Crystal  Symmetry  System  Theory  Result  experiment
Zn2STe  P3m1  +3% uniaxial strain along [0001]  N12  atomic volume 23.9 Å3/atom  -
α-Zr  P63/mmc  -  PBEsol  resistivity ρ at 300 K 50.2 micro-ohm cm  resistivity 40 μΩ cm (α hcp)